Calculated properties

PBE+D3 gives molybdenum germanide (Mo5Ge3) (P63/mcm, #193) a spin moment of Mo of 0.00 μB.

RPBE gives delta3-MoN a spin moment of Mo of 0.00 μB.

B3LYP gives beta-Mo2N a spin moment of Mo of 0.00 μB.

rVV10 gives MoBr3 (Pmmn) a spin moment of Mo of 1.63 μB.